CoIr3 (Pm-3m); WC; DOS near EF (about ±0.2 eV): 1.422 states/eV per atom; Fermi-surface average of vF: 4.027 10⁵ m/s
BaYCu2Si2 (P-3m1); LDA; ΔHf: -0.52 eV atom⁻¹